{"compound": "ZrCoBi", "space_group": "F-43m", "method": "the RPA on a second structure type (on r2SCAN's orbitals)", "RPA total energy of the PbFCl-type polymorph relative to this structure [meV per atom]": 309, "absolute energy difference with respect to the PbFCl-type polymorph in the random-phase approximation [meV per atom]": 309}